Simulation summary

As measured, YMn2Si2 (phase not stated) has an ordered moment of 1.8 μB (for Mn, 80 K, approximate, common to the compound series, neutron diffraction). DFT-PBEsol gives YMn2Si2 (Fmmm, No. 69) (remark: doubtful: it relaxed to a cell whose proportions differ from the given one's by over 8%) a DOS within ~0.4 eV of EF of 0.618 states/eV per atom, a spin polarization around the Fermi energy of -6.01 % and a largest atomic spin magnetic moment of 1.749 μ_B.
DFT-PBEsol predicts that Ta4ZnGeC2 (P-6m2, No. 187) (cell parameters taken from V4ZnGeC2) has a resistivity ρ at 300 K of 27.3 μΩ·cm.
PET-OMAD-S (machine-learned potential) predicts that Nb5WSn2 (P-4m2, No. 115) has a B0 of 169 GPa.
BEEF-vdW predicts that Au2NaAg5 (Cmmm) has a formation energy from the elements of -0.08 eV/atom.